First-principles data

At the CCSD(T)//PBE0-D3(BJ) level, the gas-phase reaction BH2(OiPr) → BH3 + Me2CO (remark: not checked against measurements) shows a reaction enthalpy change, ΔH_rxn (298 K) of 205.2 kJ/mol. At the PBE0-D3(BJ)//ωB97X-D3(BJ) level, the reaction of IrCl(CO)3 with Si2H6 to form Ir(SiH3)(CO)3 and SiH3Cl in the gas phase (remark: not checked against measurements) shows an enthalpy change from reactants to products at 298 K of -53.3 kJ/mol. According to PW6B95-D3(BJ)//ωB97X-D3(BJ), the gas-phase abstraction RuOF4 + H → RuOF3 + HF (remark: the same calculation in ωB97M-V missed its lab check on transition metals' reaction enthalpies) has an enthalpy change from reactants to products at 298 K of -283.2 kJ/mol. According to rev-vdW-DF2//PBE0-D3(BJ), the gas-phase reaction Al(C2H5)3 → Al(C2H5)2(CH2) + CH3 (remark: not checked against measurements) has a molar enthalpy of reaction at 298 K of 339.4 kJ/mol. At the PBE0-D3(BJ) level, the gas-phase reaction PH2(nPr) → PH3 + propene (remark: not checked against measurements) shows a reaction enthalpy change, ΔH_rxn (298 K) of 102.0 kJ/mol and a reaction entropy at 298 K and 1 bar of 155 J/(mol K). According to ωB97M-V//ωB97X-D3(BJ), the gas-phase oxidative addition Rh(C2H4)(acac) + SiH2Cl2 → RhH(SiHCl2)(C2H4)(acac) (acac: acetylacetonate) (remark: this method missed its lab check on transition metals' reaction enthalpies; the bond is only partly broken in the product) has an enthalpy change from reactants to products at 298 K of -171.6 kJ/mol, a free enthalpy of reaction Δ_rG at 100 °C and 1 bar of -103.2 kJ/mol, a free enthalpy of reaction Δ_rG at 200 °C and 1 bar of -84.1 kJ/mol, a free enthalpy of reaction Δ_rG at 300 °C and 1 bar of -65.1 kJ/mol and a free enthalpy of reaction Δ_rG at 400 °C and 1 bar of -46.2 kJ/mol. At the ωB97M-V//PBE0-D3(BJ) level, the gas-phase reaction GaMe2(NHiPr) → GaHMe2 + HN=CMe2 (remark: not checked against measurements) shows a reaction enthalpy change, ΔH_rxn (298 K) of 126.1 kJ/mol, a G(products) − G(reactants) at 298 K and 1 bar of 75 kJ/mol, a G(products) − G(reactants) at 500 K and 1 bar of 38 kJ/mol and a G(products) − G(reactants) at 700 K and 1 bar of 1 kJ/mol. According to ωB97M-V//ωB97X-D3(BJ), the gas-phase ligand exchange TiCpCl3 + Al(CH3)3 → Ti(CH3)CpCl2 + Al(CH3)2Cl (remark: not checked against measurements) has an enthalpy change from reactants to products at 298 K of -16.7 kJ/mol, a free enthalpy of reaction Δ_rG at 100 °C and 1 bar of -12.8 kJ/mol, a free enthalpy of reaction Δ_rG at 200 °C and 1 bar of -12.1 kJ/mol, a free enthalpy of reaction Δ_rG at 300 °C and 1 bar of -11.6 kJ/mol and a free enthalpy of reaction Δ_rG at 400 °C and 1 bar of -11.1 kJ/mol. At the r2SCAN-D4//PBE0-D3(BJ) level, the gas-phase reaction BH2Br → BH2 + Br (remark: not checked against measurements) shows a molar enthalpy of reaction at 298 K of 437.9 kJ/mol. At the CCSD(T)//PBE0-D3(BJ) level, the gas-phase reaction P(NEtMe)3 → P(NHMe)(NEtMe)2 + C2H4 (remark: not checked against measurements) shows a reaction enthalpy change, ΔH_rxn (298 K) of 73.6 kJ/mol. At the RPBE//PBE0-D3(BJ) level, the gas-phase reaction Al(iPr-amd)Cl2 → AlCl2 + iPr-amd (iPr-amd: N,N'-diisopropylacetamidinate) (remark: not checked against measurements) shows a molar enthalpy of reaction at 298 K of 434.2 kJ/mol. At the ωB97M-V//ωB97X-D3(BJ) level, the vapor-phase ligand metathesis of NbF5 with BCl3 giving NbClF4 and BCl2F (remark: not checked against measurements) shows an enthalpy change from reactants to products at 298 K of -30.2 kJ/mol, a free enthalpy of reaction Δ_rG at 100 °C and 1 bar of -36.4 kJ/mol, a free enthalpy of reaction Δ_rG at 200 °C and 1 bar of -37.9 kJ/mol, a free enthalpy of reaction Δ_rG at 300 °C and 1 bar of -39.3 kJ/mol and a free enthalpy of reaction Δ_rG at 400 °C and 1 bar of -40.8 kJ/mol. At the PBE0-D3(BJ)//ωB97X-D3(BJ) level, the protonolysis reaction SiHCl3(g) + (CH3)2NNH2(g) → SiHCl2NHN(CH3)2(g) + HCl(g) shows an enthalpy change from reactants to products at 298 K of 16.4 kJ/mol. At the optB88-vdW//PBE0-D3(BJ) level, the gas-phase reaction AlH(CH3)F → Al(CH2)F + H2 (remark: not checked against measurements) shows a molar enthalpy of reaction at 298 K of 281.1 kJ/mol. According to PBE0-D3(BJ), the gas-phase reaction SiBr3CH3 → SiBr3 + CH3 (remark: not checked against measurements) has a molar enthalpy of reaction at 298 K of 362.6 kJ/mol and a reaction entropy at 298 K and 1 bar of 165 J/(mol K). At the r2SCAN-D4//ωB97X-D3(BJ) level, CuCl + CH3CH2I → Cu(C2H5)ClI (gas phase, oxidative addition) (remark: the same calculation in ωB97M-V missed its lab check on transition metals' reaction enthalpies; a species has a lower, rearranged form; a species is a high-lying triplet, not what would really form) shows an enthalpy change from reactants to products at 298 K of -29.4 kJ/mol. According to ωB97M(2)//PBE0-D3(BJ), the gas-phase reaction SiMe3(NHiPr) → SiHMe3 + HN=CMe2 (remark: not checked against measurements) has a reaction enthalpy change, ΔH_rxn (298 K) of 135.9 kJ/mol. According to PBE0-D3(BJ)//ωB97X-D3(BJ), the vapor-phase ligand metathesis of ScBr3 with Al(CH3)3 giving Sc(CH3)Br2 and Al(CH3)2Br (remark: not checked against measurements) has an enthalpy change from reactants to products at 298 K of 44.4 kJ/mol. At the PW6B95-D3(BJ)//ωB97X-D3(BJ) level, the gas-phase reaction SiCl3(CH2CH2CH3) + cyclo[OSiH2OSiH2OSiH2] → SiCl2(CH2CH2CH3)(OSiH2OSiH2OSiH2Cl) (second reactant: a molecular model of a siloxane ring of three Si; surface modeled: silica) (remark: not checked against measurements) shows an enthalpy change from reactants to products at 298 K of -47.2 kJ/mol. At the r2SCAN-D4//PBE0-D3(BJ) level, the gas-phase reaction SnF4 + H2S → SnF3(SH) + HF (remark: not checked against measurements) shows a reaction enthalpy change, ΔH_rxn (298 K) of -23.1 kJ/mol. According to ωB97M(2)//PBE0-D3(BJ), the gas-phase reaction SnMe3(OEt) → SnMe3(OH) + C2H4 (remark: not checked against measurements) has a reaction enthalpy change, ΔH_rxn (298 K) of 56.3 kJ/mol. According to ωB97M(2)//PBE0-D3(BJ), the gas-phase reaction Hf(NHiPr)(NMe2)3 → HfH(NMe2)3 + HN=CMe2 (remark: not checked against measurements) has a reaction enthalpy change, ΔH_rxn (298 K) of 176.3 kJ/mol. According to r2SCAN-D4//ωB97X-D3(BJ), the protonolysis channel of the gas-phase TaCl5 + HN(CH3)2 reaction leading to Ta(N(CH3)2)Cl4 + HCl (remark: the same calculation in ωB97M-V missed its lab check on transition metals' reaction enthalpies) has an enthalpy change from reactants to products at 298 K of 8.7 kJ/mol. At the CCSD(T)//PBE0-D3(BJ) level, the gas-phase reaction CH3CH(CH3)OH → CH3C(CH3)OH + H (remark: not checked against measurements) shows a molar enthalpy of reaction at 298 K of 393.8 kJ/mol.